First-principles data

Compound & Symmetry & Functional & ω_p,intra [eV] \\
\hline
inverse perovskite AlTi3N & - & r2SCAN, from the optical spectrum & 2.14 \\
Bi6Ba5O18 & P1 & r2SCAN, from the optical spectrum & 2.43 \\